Simulation summary

We ran HSE06 + SOC on electron carriers in ScAuGe in P6₃mc and found that its Seebeck coefficient at 900 K (doping 1e+18 per cm³) is 10 μV/K, its Seebeck coefficient at 900 K (doping 1e+19 per cm³) is 9 μV/K, its Seebeck coefficient at 900 K (doping 1e+20 per cm³) is 2 μV/K and its Seebeck coefficient at 900 K (doping 1e+21 per cm³) is -49 μV/K.

We ran r2SCAN + SOC on positive charge carriers (holes) in MgPtAu₂O₄ in P2/m (remark: The undoped crystal's own electrons and holes change the coefficient by 10 μV/K or more up to 10¹⁹ per cm³ at 300 K, up to 10¹⁹ at 600 K and up to 10²⁰ at 900 K, and the second set's often at heavier doping and lower temperature too. Those values hang on the gap, and on giving electrons and holes the same relaxation time. r2SCAN usually makes a gap too narrow. HSE06 gives these bands a gap of 0.75 eV) and found that its Seebeck coefficient at 900 K (doping 1e+18 per cm³) is 17 μV/K, its Seebeck coefficient at 900 K (doping 1e+19 per cm³) is 31 μV/K, its Seebeck coefficient at 900 K (doping 1e+20 per cm³) is 117 μV/K and its Seebeck coefficient at 900 K (doping 1e+21 per cm³) is 99 μV/K.

We ran r2SCAN + SOC on holes in YPdAs in Pnma (remark: The undoped crystal's own electrons and holes change the coefficient by 10 μV/K or more up to 10¹⁹ per cm³ at 300 K, up to 10²⁰ at 600 K and up to 10²⁰ at 900 K, and the second set's often at heavier doping and lower temperature too. Those values, of which some even have their sign reversed, hang on the gap, and on giving electrons and holes the same relaxation time. r2SCAN can close a real gap. HSE06 gives these bands a gap of 0.02 eV) and found that its Seebeck coefficient at 900 K (doping 1e+18 per cm³) is -19 μV/K, its Seebeck coefficient at 900 K (doping 1e+19 per cm³) is -13 μV/K, its Seebeck coefficient at 900 K (doping 1e+20 per cm³) is 36 μV/K and its Seebeck coefficient at 900 K (doping 1e+21 per cm³) is 49 μV/K.

We ran r2SCAN + SOC on electron carriers in AgMg₂F₅ in Cmcm and found that its Seebeck coefficient at 900 K (doping 1e+18 per cm³) is -568 μV/K, its Seebeck coefficient at 900 K (doping 1e+19 per cm³) is -371 μV/K and its Seebeck coefficient at 900 K (doping 1e+20 per cm³) is -185 μV/K.

We ran HSE06 + SOC on electron carriers in Ca₄GeN₄ in P2₁/c and found that its Seebeck coefficient at 900 K (doping 1e+18 per cm³) is -516 μV/K, its Seebeck coefficient at 900 K (doping 1e+19 per cm³) is -320 μV/K and its Seebeck coefficient at 900 K (doping 1e+20 per cm³) is -142 μV/K.

We ran HSE06 + SOC on electron carriers in Sn₃S₄ in C2/m and found that its Seebeck coefficient at 900 K (doping 1e+18 per cm³) is -421 μV/K, its Seebeck coefficient at 900 K (doping 1e+19 per cm³) is -331 μV/K, its Seebeck coefficient at 900 K (doping 1e+20 per cm³) is -186 μV/K and its Seebeck coefficient at 900 K (doping 1e+21 per cm³) is -119 μV/K.

We ran HSE06 + SOC on electron carriers in Sr₂CaAl₂As₄ in C2/m and found that its Seebeck coefficient at 900 K (doping 1e+18 per cm³) is -417 μV/K, its Seebeck coefficient at 900 K (doping 1e+19 per cm³) is -365 μV/K, its Seebeck coefficient at 900 K (doping 1e+20 per cm³) is -189 μV/K and its Seebeck coefficient at 900 K (doping 1e+21 per cm³) is -73 μV/K.

We ran r2SCAN + SOC on positive charge carriers (holes) in Ca₄NF₅ in Immm and found that its Seebeck coefficient at 900 K (doping 1e+18 per cm³) is 830 μV/K, its Seebeck coefficient at 900 K (doping 1e+19 per cm³) is 632 μV/K, its Seebeck coefficient at 900 K (doping 1e+20 per cm³) is 434 μV/K and its Seebeck coefficient at 900 K (doping 1e+21 per cm³) is 234 μV/K.